- OH-terminated amorphous InGaZnO4 (6.9 OH/nm²), reaction O-HfCl3* + H2O → O-HfCl2(OH)* + HCl (co-reactant's ligand exchange; following O-H* + HfCl4 → O-HfCl3* + HCl; the grafted Hf is bonded to one O and one OH of the surface), 1.16 nm² simulation cell: transition-state theory on RPBE//r2SCAN+rVV10 (remark: r2SCAN+rVV10 missed its lab check on barriers; a higher saddle may lie on the way; one patch of a glass that a learned potential made; other bonds change too; the reference surface relaxed to a lower form; the saddle may be that of another motion; this method's largest rise lies between other states) common logarithm of the barrier-crossing frequency per free site, in s⁻¹, from the gas at 1 Torr and 300 °C -0.9, common logarithm of the barrier-crossing frequency per free site, in s⁻¹, from the gas at 1 Torr and 400 °C -0.2, log10 of the rate constant in s⁻¹ from the adsorbed state at 100 °C 1.0, log10 of the rate constant in s⁻¹ from the adsorbed state at 200 °C 3.8, log10 of the rate constant in s⁻¹ from the adsorbed state at 300 °C 5.6, log10 of the rate constant in s⁻¹ from the adsorbed state at 400 °C 6.8
- amorphous 10:1:1 indium-gallium-zinc oxide, In atom (bonded to 5 O; to 6 O without the defect; 2.66 Å from the defect) at interstitial H (charge +1; as a hydroxyl; nearest metals In at 2.7 Å, In at 2.7 Å, In at 2.9 Å, Zn at 3.1 Å and In at 3.1 Å): LAK on r2SCAN geometries (remark: such values missed their lab check, which had only other elements; a learned potential made the glass) nuclear quadrupole interaction constant C_Q(¹¹⁵In) 235 MHz
- deposition of TiSi2(s) from TiF4(g) and 4 SiH3CH3(g), releasing 2 SiF2(g), 4 H2(g) and 4 CH4(g): rev-vdW-DF2 (remark: this method missed its lab check, putting depositions too far uphill) reaction energy without zero-point or thermal corrections 0.46 eV, Gibbs free energy change at 200 °C for gaseous reactants and products each at 1 bar -2.21 eV, Gibbs free energy change at 300 °C for gaseous reactants and products each at 1 bar -2.75 eV, Gibbs free energy change at 400 °C for gaseous reactants and products each at 1 bar -3.30 eV
- InCl3 + SiH(CH3)3 → InHCl2 + SiCl(CH3)3 ligand-exchange transition state in the gas phase, via the spin-singlet route: ωB97X-D3(BJ) length of the forming Si–Cl bond 2.57 angstrom, Mayer bond order (MBO) of the Si–Cl bond being formed 0.47
- 4H-silicon carbide, B–Be defect pair (B_Si–Be_Si), 4H polytype, charge -1, C1 symmetry, local vibrational mode: the 2nd highest of 3, mostly of atoms other than the defect's B and Be, in a phonon gap: HSE06 at r2SCAN's lattice (remark: its lab check passed, but had no case like this) harmonic vibrational wavenumber 719 cm^-1
- Si(001)-(2×1) slab with the remaining surface sites passivated by hydrogen, band of the bend of CH bonded to C and Si (the higher in wavenumber of 2 such; one mode per cell) at the reacting site after the step C2H2(g) → C2H2* (at the two atoms of one dimer (bare Si and bare Si)), slab model with a cell area of 2.4 nm²: DFT-PBEsol (remark: not checked against measurements; the product may have lower forms) absolute IR intensity A per cell (E-field perpendicular to the surface) 0.0 km/mol
- hafnon (hafnium silicate), Si–vacancy defect pair (Si_Hf–V_O), charge state +2: DFT-r2SCAN (remark: such values missed their lab check) O 1s core-electron binding energy shift ΔCEBE referenced to defect-free bulk (initial-state model, mean of 2 atoms at a distance of 3.6 Å from the defect centre) 0.27 eV, O 1s core-electron binding energy shift ΔCEBE referenced to defect-free bulk (initial-state model, mean of 2 atoms at a distance of 3.9 Å from the defect centre) 0.66 eV, initial-state O 1s BE shift vs. pristine bulk (one atom at 4.9 Å from the defect center, lower-valued of 2 distinct environments there) 0.94 eV, initial-state O 1s core-level binding energy shift relative to the pristine crystal for an atom 4.9 Å from the defect center (higher value of 2 inequivalent site types at that distance) 1.41 eV
- NbOI2-type monolayer of TaOBrI (Br above, I below), PE phase, fixed FE cell: r2SCAN+rVV10 (remark: not checked against measurements; it has no polar well) relative energy vs. the polar state 0.0 meV per 8-atom cell
- bixbyite In2O3 (space group Ia-3), C on O's site next to Ti on In's site, charge +2, spin 1/2, on the In site with 6 O at a mean 2.19 Å, about C1 symmetry, nucleus: In with 5 O at 2.13 to 2.22 Å and 1 C at 2.46 Å, 2.46 Å from the atom with the most spin: PBEsol on HSE06 geometries (remark: the isotropic part lacks core polarization) indium-115 isotropic HFC constant 333 MHz, ¹¹⁵In dipolar hyperfine coupling T (A∥ = A_iso + 2T) 25.8 MHz
- fluorinated α-Al2O3(0001), with 10.2 F per nm², ligand transfer F* + GaCl3 → Cl* + GaFCl2, which hands Cl to a top Al atom (originally bonded to 2 O and 2 F), 1.37 nm² cell: HSE06-D3(BJ)//r2SCAN+rVV10 (remark: r2SCAN+rVV10 missed its lab check on barriers; a higher saddle may lie on the way; a more strongly bound state lies off this path; the starting site has a lower form) overall barrier including desorption (largest rise from any state to a later one) 1.67 eV
- aqueous SiF3-Ge(SiH3)3 + F⁻ reaction (Si–Ge cleavage, SiGe cluster model), 1 M etchant, 3 more waters treated explicitly, associative channel: ωB97M-V/C-PCM//B3LYP-D4 (remark: this method missed its lab check; the change with temperature is unreliable; rough, as its top isn't a saddle; ωB97M-V's barriers for Ge and SiGe are far above those from measured etch rates) lg(k/s⁻¹) per bond from Eyring theory at 80 °C and c(etchant) = 1 mol/L 6.0
- free-standing wurtzite (P6_3mc) ZnO(0001) slab with 7 cation layers, p(2×2), +P face capped with 2 OH⁻ and −P face with 2 H⁺, 1 Mg on Zn sites per 36 Å², dopants in the top cation layer of the −P face: LDA on r2SCAN+rVV10 geometries (remark: not checked against measurements) solution energy (taking up rock-salt MgO and giving off wurtzite ZnO) 0.275 eV per Mg
- borophosphosilicate glass (Si28B6P4O75, B:P:Si = 3:2:14), reaction P-O + HCl → P-Cl + H-O of one molecule with one P-O bond, single representative site, bond length 1.56 Å, bond angle 147° at the leaving O, nearest neighbors 4 O for the attacked P and 1 P and 1 Si for the leaving O: r2SCAN+rVV10 (remark: the glass is a bond-switching model; rough, as the saddle's unstable mode wasn't resolved) zero-point correction to E_TS, with the free gas and the empty glass as reference 0.09 eV
- AlN(10-10) with one OH adsorbed at each top-layer Al site and one H at each top-layer N site, W atom (bonded to 6 F, and to O of the surface) of intact adsorbed WF6, adsorbed at an areal density of 1.08/nm²: PBEsol ΔSCF on r2SCAN+rVV10 geometries (remark: its lab check passed, but had no case like this; the surface is metastable, as it has a lower form; partly dissociated, with a bond stretched by over 18%; its calibration, in a metal, may not carry over; at best metastable, as a reacted form is lower; a bond of the surface opens; less sure, as electrons probably drifted into a level that the hole pulls down; functionals disagree widely; less sure for a transition metal in a compound) W 4f7/2 binding energy (referenced to the vacuum level of the adsorbate-free surface, calibrated to one measured line) 41.70 eV
- Ru(C6H6)(chd)* to Ru(cyclo[CCHCHCHCHCH])(chd)* + H* conversion on the (0001) surface of ruthenium precovered with 7.5 CO per nm², 1.59 nm² cell, chd: 1,3-cyclohexadiene: harmonic transition-state theory on r2SCAN+rVV10//rev-vdW-DF2 (remark: the same calculation in rev-vdW-DF2 missed its lab check on clean surfaces' barriers; an adsorbate's ring lies on the surface, and has nearly left its metal) log10(k_rev/s⁻¹) at 300 °C, per site at unit coverages -9.5
- polar Pca2₁ HfO2 containing Gd on 6.25% of cation sites together with compensating O-site vacancies on 1.56% of O sites, (111) film, -1% biaxial strain, Hf30Gd2O63 SQS cell, homogeneous polarization switching with polar and spacer layers interchanged: r2SCAN+rVV10 mean displacement of the anion sublattice relative to the cation sublattice 0.557 angstrom, effective charge of an anion over its travel -1.95 e